Computed values

the gas-phase reaction RhCl(CO)2 + PH3 → Rh(PH2)(CO)2 + HCl was studied in ωB97X-D3(BJ), where its entropy of reaction at 298 K and 1 bar equals -3.2 J/(mol K) and its change in zero-point energy on reaction equals -3.6 kJ mol⁻¹.
the reaction Ru(cod)(CO)3* → Ru(cyclo[CCH2CH2CHCHCH2CH2CH])(CO)3* + H* on Ru(0001) precovered with 1.3 cod per nm² (1.59 nm² cell, cod: 1,5-cyclooctadiene) was studied in optB88-vdW//rev-vdW-DF2 (remark: the same calculation in rev-vdW-DF2 missed its lab check on clean surfaces' barriers; only an estimate, as no saddle converged), where its TS energy vs. gas-phase reactant equals -3.26 eV and its ETS(covered) − ETS(clean), both relative to the gas phase equals 0.17 eV.
Within r²SCAN on HSE06 geometries, a defect pair of S incorporated on the O sublattice and In incorporated on the Hf sublattice (S_O–In_Hf) in monoclinic hafnium oxide (space group P21/c, #14) (charge 0, spin 1/2, on the O site with 3 Hf at a mean 2.08 Å, about C1 symmetry, nucleus: Hf with 6 O at 2.04 to 2.22 Å and 1 S at 2.84 Å, 2.84 Å from the atom with the most spin) (remark: this charge is never the stable one) is found to have a spin density integrated over the atom's Voronoi cell of 0.030 electrons.
Within PBEsol, a random distribution of Mg on the Al sublattice of RhAl (rhodium aluminide) (space group Pm-3m, #221) (c = 11.8/100 per lattice site, or 24% relative to Al sites only) is found to have a Fermi-level DOS per atom of 0.20 states/(eV atom).